Computed values

According to HSE06 with spin–orbit coupling, the InGaAs (In fraction 0.5625)–In0.375Ga0.625As0.75Sb0.25 heterointerface (substrate: InP(001)) has a barrier height for electrons going from In0.5625Ga0.4375As to In0.375Ga0.625As0.75Sb0.25 of 0.141 eV, a barrier height for holes going from In0.5625Ga0.4375As to In0.375Ga0.625As0.75Sb0.25 of -0.291 eV, a calculated bandgap of In0.5625Ga0.4375As of 0.601 eV and a calculated bandgap of In0.375Ga0.625As0.75Sb0.25 of 0.451 eV.
According to r²SCAN, interstitial F at the C49-TiSi2(010)/Si(001) interface (incorporated dose: 1.69x10^14 at/cm2) (remark: another sort of site lies lower; a lone dopant may differ; an idealized interface; this method failed its lab check) has an electron barrier height of 0.43 eV and a hole barrier height of 0.35 eV.
According to r²SCAN+rVV10 with HSE06 band edges, P4mm PbTiO3(100) deposited on F-43m ZnS(110) has a barrier height for holes going from PbTiO3 to ZnS of -0.21 eV and a barrier height for electrons going from ZnS to PbTiO3 of -0.76 eV.
According to r²SCAN+rVV10 with HSE06 band edges, R-3c Al2O3(01-12) on Cmme Pb2OClF(001) has a barrier height for holes going from Al2O3 to Pb2OClF of -0.79 eV and a barrier height for electrons going from Pb2OClF to Al2O3 of 4.06 eV.